Calculated properties

Crystal  System  Theory  Result
TS of the addition channel leading to W(HCOO)(OH)Cl2 in the gas-phase reaction of WO2Cl2 with HCHO  singlet path, step 1 of 2  ωB97X-D3(BJ)  H-C bond length (bond that breaks during the reaction) 1.10 Å; MBO of the H–C bond that breaks in the reaction 0.93; r(H–O) for the bond made in the reaction 2.31 Å; bond order (Mayer) of the H–O bond formed on going from reactants to products 0.00; r(C–O) for the bond made in the reaction 3.12 Å; bond order (Mayer) of the C–O bond formed on going from reactants to products 0.00
gas-phase reaction Ru(EtCp)2 + C6H5OH → Ru(OC6H5)(EtCp) + EtCpH  second reactant: a molecular model of a phenolic hydroxyl; surface modeled: an oxidised carbon mask, or a resist; EtCpH: 1-ethylcyclopentadiene  ωB97X-D3(BJ)  interatomic distance R(H-C) of the newly created bond in the second product 1.11 Å; MBO(H–C) for the new bond in the second product 0.92
gas-phase reaction HfCp2Cl2 + Si(OH)2(OSiH3)2 → Hf(OSi(OH)(OSiH3)2)CpCl2 + CpH  second reactant: a molecular model of a geminal silanol; surface modeled: silica  ωB97X-D3(BJ)  interatomic distance R(H-C) of the newly created bond in the second product 1.11 Å; MBO(H–C) for the new bond in the second product 0.92
reactant complex of the gas-phase reaction Al(CH3CH(CH3)O)(CH3)2 + Si(OOH)(OSiH3)3 → Al(OOSi(OSiH3)3)(CH3CH(CH3)O)(CH3) + CH4  singlet; second reactant: a molecular model of a hydroperoxide; surface modeled: silica  ωB97X-D3(BJ)  r(H–C) for the bond made in the reaction 2.52 Å; bond order (Mayer) of the H–C bond formed on going from reactants to products 0.02